According to r2SCAN+SOC, the (110) surface of BeGeN2 in I-42d (4.4 Å film) has a conduction band minimum below the vacuum level of 4.38 eV.
At the PBEsol level, the (100) surface of LiCaAs in P4/nmm (10.5 Å film) shows a conduction band minimum below the vacuum level of 2.06 eV.
According to r2SCAN+D3(BJ)-ATM, the (100) surface of SnTaO3 in C2 (7.7 Å film) has a conduction band minimum below the vacuum level of 5.10 eV.
According to PBEsol, the (010) surface of Mg2Cd2S3Se in Cm (4.1 Å film) has a conduction band minimum below the vacuum level of 3.54 eV.
According to AM05, a (010)-oriented film of Al2GaN3 (around 14 Å thick, {110} surface in the parent cubic setting, substitutional In on the outermost Al sites) has a conduction band minimum below the vacuum level of 3.58 eV.
At the HISS level, the monoclinic Zn3CdSe2Te2(010) surface in Cm (film 6.3 angstroms in thickness) shows a conduction band minimum below the vacuum level of 3.30 eV.
According to r2SCAN+D3(BJ), a nanosheet of monoclinic Ga6Te3SeS2 in Cm (layer count 2) (remark: doubtful) has a conduction band minimum below the vacuum level of 3.49 eV.
According to optPBE-vdW, the (110) surface of Cu2SnSSe2 in Cmc21 (17.6 Å film) has a conduction band minimum below the vacuum level of 5.02 eV.